Calculated properties

H-Si(111) surface, reaction GeH3SiH3(g) + H* → SiH3* + GeH4(g) (exchange with a surface group; the molecule's Si atom gives one of its own H atoms to the leaving group, and takes the surface's) at a surface Si atom, 1.15 nm² cell by r²SCAN+rVV10 → length of the new Si-Si bond in the product 2.34 Å, final length of the Si-H bond formed in the reaction 1.49 Å